Q: What does optB88-vdW give for a PtIrZr₄(101) slab (space group P4/mcc) (6.3 Å film)?
A: The density of states within about 0.2 eV of the Fermi level is 1.155 states/eV per atom.